Computed values

rVV10 run on SnTe (Cmcm) (remark: doubtful: it relaxed to a cell whose proportions differ from the given one's by over 8%) finished: lowest zone-centre optic mode frequency (negative when imaginary) = 12.61 1/cm